Simulation summary

a free-standing (101) film of 8 cation layers cut from polar orthorhombic (Pca21) Hf0.5Zr0.5O2, polar axis c, Hf and Zr in alternate planes, with 1 × (F⁻ added on the positive face and H⁺ added on the negative face) per 37 Å² cell
functional: r2SCAN+rVV10
remark: not checked against measurements
d_7,8 (cation layers numbered from the P+ surface): 1.631 Å

a free-standing (101) film of 8 cation layers cut from polar orthorhombic (Pca21) HfO2, polar axis c, at +3% biaxial strain, bare
functional: r2SCAN+rVV10
remark: not checked against measurements; it may have no barrier to the lower form; only metastable
d_7,8 (cation layers numbered from the P+ surface): 1.631 Å

free-standing (110) film of 14 cation layers cut from zinc blende (F-43m) ZnO, pristine surface, indexed using lattice parameters 4.5, 4.5 and 4.5 Å
functional: r2SCAN+rVV10
remark: not checked against measurements
interlayer spacing between cation layers 7 and 8 (numbered from the surface, averaged over both faces): 1.604 Å

a free-standing (111) film of 8 cation layers cut from polar orthorhombic (Pca21) ZrO2, polar axis c, with 4 H2O taken up on each face and 1 × (H⁺ taken off on the positive face and H⁺ added on the negative face) per 46 Å² cell
functional: r2SCAN+rVV10
remark: not checked against measurements
d_7,8 (cation layers numbered from the P+ surface): 2.956 Å